Relaxed structures from a DFT study of Ti at the coincidence interface of Ir(111) with Si-terminated 3C-SiC(111)

They can include metastable forms and reference structures, such as a clean host or a free molecule. Learned potentials proposed many of the starting structures, and made any amorphous part.

A slab (C36Ir72Si36Ti, net moment 4.8 μB), relaxed in r2SCAN with the first 30 atoms held:
145
Lattice="8.1561 4.7089 0 -8.1561 4.7089 0 0 0 34.1" pbc="T T F"
Si -2.704 1.57 14.015
Si -0.006 3.127 14.015
Si -2.704 4.686 14.015
Si 2.734 4.686 14.015
Si -5.423 6.279 14.015
Si 0.014 6.279 14.015
Si -2.725 7.836 14.015
Si 2.713 7.836 14.015
Si 0.015 9.395 14.015
C -1.805 3.128 14.529
C 3.633 3.128 14.529
C 0.914 7.837 14.529
C 0.914 1.558 14.646
C -4.523 4.697 14.616
C 0.914 4.697 14.616
C 6.351 4.697 14.616
C -1.805 6.267 14.646
C 3.633 6.267 14.646
Ir -0.451 0.755 16.574
Ir -4.536 3.142 16.574
Ir -1.805 3.128 16.617
Ir 0.901 3.142 16.574
Ir 3.633 3.128 16.617
Ir -5.864 5.487 16.574
Ir -3.17 5.464 16.574
Ir -0.426 5.486 16.574
Ir 2.267 5.464 16.574
Ir 5.011 5.486 16.574
Ir 0.914 7.837 16.617
Ir -1.818 7.851 16.574
Ti -1.814 3.146 4.78
Si -2.716 4.706 6.449
Si -5.41 3.129 6.498
Si 0.023 3.127 6.466
Si -8.154 4.708 6.504
Si 2.724 4.701 6.508
Si -0.004 6.25 6.497
Si -5.43 6.26 6.516
Si 5.438 6.253 6.467
Si -2.705 7.833 6.516
C 0.92 1.556 7.095
C -1.8 3.118 7.119
C 3.632 3.127 7.083
C -4.521 4.701 7.097
C 0.918 4.696 7.094
C 6.349 4.69 7.094
C -1.81 6.267 7.098
C 3.63 6.263 7.094
C 0.915 7.833 7.057
Si 0.913 1.557 8.996
Si -1.805 3.129 8.976
Si 3.632 3.128 8.994
Si -4.522 4.697 8.997
Si 0.912 4.697 8.996
Si 6.352 4.698 8.996
Si -1.805 6.266 8.997
Si 3.634 6.268 8.996
Si 0.914 7.836 8.983
C -0.901 1.561 9.601
C -3.614 3.128 9.603
C 1.823 3.128 9.601
C -6.338 4.693 9.599
C -0.9 4.695 9.603
C 4.538 4.695 9.601
C -3.619 6.27 9.603
C 1.818 6.27 9.598
C -0.894 7.837 9.599
Si -0.9 1.56 11.498
Si -3.615 3.128 11.499
Si 1.821 3.128 11.501
Si -6.338 4.694 11.499
Si -0.899 4.696 11.499
Si 4.539 4.696 11.501
Si -3.618 6.268 11.501
Si 1.818 6.27 11.499
Si -0.895 7.837 11.499
C 0.018 3.127 12.107
C -8.153 4.707 12.108
C -2.715 4.707 12.108
C 2.722 4.708 12.106
C -5.437 6.258 12.106
C 0.002 6.259 12.108
C 5.439 6.259 12.107
C -2.7 7.836 12.106
C 2.736 7.835 12.108
Ir -4.526 4.695 18.726
Ir 0.911 4.695 18.727
Ir 6.348 4.695 18.727
Ir -3.174 2.332 18.791
Ir -0.434 2.337 18.792
Ir 2.264 2.333 18.791
Ir -7.248 4.709 18.792
Ir -1.811 4.709 18.791
Ir 3.627 4.709 18.792
Ir -3.153 7.046 18.792
Ir -0.455 7.042 18.791
Ir 2.285 7.046 18.792
Ir -1.804 1.556 20.985
Ir 0.914 1.557 21.019
Ir -5.88 3.912 20.984
Ir -3.164 3.913 20.985
Ir -0.443 3.913 20.984
Ir 2.273 3.913 20.985
Ir 4.995 3.912 20.984
Ir -4.523 6.265 20.985
Ir -1.804 6.266 21.019
Ir 0.914 6.265 20.985
Ir 3.633 6.266 21.019
Ir -0.446 8.621 20.985
Ir -0.446 0.773 23.224
Ir -4.52 3.127 23.223
Ir -1.804 3.127 23.227
Ir 0.917 3.127 23.223
Ir 3.634 3.126 23.227
Ir -5.882 5.479 23.223
Ir -3.165 5.482 23.223
Ir -0.445 5.479 23.223
Ir 2.272 5.482 23.224
Ir 4.993 5.479 23.223
Ir -1.802 7.836 23.223
Ir 0.915 7.835 23.227
Ir -3.162 2.341 25.433
Ir -0.444 2.342 25.433
Ir 2.275 2.341 25.433
Ir -7.241 4.696 25.433
Ir -4.522 4.696 25.428
Ir -1.804 4.696 25.433
Ir 0.915 4.696 25.428
Ir 3.634 4.696 25.433
Ir 6.353 4.696 25.428
Ir -3.163 7.051 25.433
Ir -0.443 7.05 25.433
Ir 2.275 7.051 25.433
Ir -1.804 1.556 27.603
Ir 0.916 1.557 27.604
Ir -5.88 3.911 27.602
Ir -3.162 3.912 27.602
Ir -0.442 3.911 27.602
Ir 2.275 3.912 27.603
Ir 4.995 3.911 27.602
Ir -4.523 6.265 27.603
Ir -1.803 6.266 27.604
Ir 0.915 6.265 27.603
Ir 3.635 6.266 27.604
Ir -0.444 8.621 27.603

A slab (C36Ir72Si36Ti, net moment 4.8 μB), relaxed in r2SCAN with the first 30 atoms held:
145
Lattice="8.1561 4.7089 0 -8.1561 4.7089 0 0 0 34.1" pbc="T T F"
Si -2.704 1.57 14.015
Si -0.006 3.127 14.015
Si -2.704 4.686 14.015
Si 2.734 4.686 14.015
Si -5.423 6.279 14.015
Si 0.014 6.279 14.015
Si -2.725 7.836 14.015
Si 2.713 7.836 14.015
Si 0.015 9.395 14.015
C -1.805 3.128 14.529
C 3.633 3.128 14.529
C 0.914 7.837 14.529
C 0.914 1.558 14.646
C -4.523 4.697 14.616
C 0.914 4.697 14.616
C 6.351 4.697 14.616
C -1.805 6.267 14.646
C 3.633 6.267 14.646
Ir -0.451 0.755 16.574
Ir -4.536 3.142 16.574
Ir -1.805 3.128 16.617
Ir 0.901 3.142 16.574
Ir 3.633 3.128 16.617
Ir -5.864 5.487 16.574
Ir -3.17 5.464 16.574
Ir -0.426 5.486 16.574
Ir 2.267 5.464 16.574
Ir 5.011 5.486 16.574
Ir 0.914 7.837 16.617
Ir -1.818 7.851 16.574
Ti -0.902 1.564 4.665
Si 0 0.002 6.453
Si 0.003 3.117 6.455
Si -2.703 4.683 6.528
Si 2.726 4.698 6.484
Si -5.448 6.267 6.529
Si 0.007 6.267 6.484
Si 5.456 6.266 6.455
Si 2.727 7.837 6.484
Si -2.702 7.852 6.529
C 0.923 1.558 7.136
C -1.809 3.135 7.13
C 3.632 3.129 7.077
C -4.524 4.696 7.08
C 0.911 4.693 7.057
C 6.346 4.69 7.135
C -1.803 6.267 7.081
C 3.637 6.267 7.058
C 0.911 7.842 7.053
Si 0.911 1.558 9.008
Si -1.803 3.125 9.003
Si 3.631 3.131 8.992
Si -4.525 4.694 8.996
Si 0.912 4.694 8.977
Si 6.353 4.7 9.007
Si -1.801 6.267 8.996
Si 3.637 6.267 8.978
Si 0.912 7.841 8.973
C -0.9 1.561 9.619
C -3.617 3.126 9.602
C 1.823 3.132 9.602
C -6.337 4.691 9.602
C -0.896 4.696 9.602
C 4.535 4.697 9.602
C -3.619 6.269 9.595
C 1.818 6.27 9.578
C -0.893 7.836 9.602
Si -0.9 1.56 11.507
Si -3.618 3.126 11.5
Si 1.822 3.131 11.5
Si -6.337 4.693 11.5
Si -0.896 4.697 11.5
Si 4.535 4.698 11.5
Si -3.619 6.269 11.498
Si 1.819 6.269 11.489
Si -0.894 7.836 11.5
C 0.019 3.128 12.11
C -8.152 4.706 12.11
C -2.715 4.707 12.105
C 2.721 4.71 12.106
C -5.436 6.259 12.105
C 0.004 6.259 12.106
C 5.437 6.259 12.11
C -2.701 7.836 12.105
C 2.735 7.833 12.106
Ir -4.527 4.696 18.726
Ir 0.911 4.696 18.727
Ir 6.348 4.696 18.726
Ir -3.174 2.333 18.791
Ir -0.435 2.338 18.792
Ir 2.263 2.333 18.791
Ir -7.249 4.71 18.791
Ir -1.811 4.71 18.791
Ir 3.626 4.71 18.791
Ir -3.153 7.047 18.792
Ir -0.456 7.042 18.791
Ir 2.284 7.047 18.792
Ir -1.805 1.557 20.984
Ir 0.914 1.558 21.019
Ir -5.881 3.914 20.983
Ir -3.165 3.914 20.985
Ir -0.443 3.914 20.984
Ir 2.272 3.914 20.985
Ir 4.994 3.914 20.983
Ir -4.524 6.266 20.984
Ir -1.805 6.267 21.019
Ir 0.913 6.266 20.984
Ir 3.632 6.267 21.019
Ir -0.446 8.623 20.985
Ir -0.448 0.775 23.223
Ir -4.521 3.128 23.223
Ir -1.805 3.128 23.226
Ir 0.916 3.128 23.223
Ir 3.632 3.128 23.226
Ir -5.883 5.481 23.223
Ir -3.166 5.483 23.223
Ir -0.446 5.481 23.223
Ir 2.271 5.484 23.223
Ir 4.991 5.481 23.223
Ir -1.803 7.837 23.223
Ir 0.914 7.837 23.227
Ir -3.164 2.343 25.433
Ir -0.445 2.344 25.433
Ir 2.274 2.344 25.433
Ir -7.242 4.698 25.433
Ir -4.523 4.698 25.427
Ir -1.805 4.698 25.433
Ir 0.914 4.698 25.427
Ir 3.632 4.698 25.433
Ir 6.351 4.698 25.428
Ir -3.164 7.053 25.433
Ir -0.445 7.052 25.433
Ir 2.273 7.053 25.433
Ir -1.805 1.558 27.603
Ir 0.914 1.559 27.603
Ir -5.881 3.913 27.602
Ir -3.164 3.914 27.602
Ir -0.444 3.913 27.602
Ir 2.273 3.914 27.602
Ir 4.994 3.913 27.602
Ir -4.524 6.267 27.602
Ir -1.804 6.268 27.603
Ir 0.913 6.267 27.603
Ir 3.633 6.268 27.603
Ir -0.445 8.623 27.602
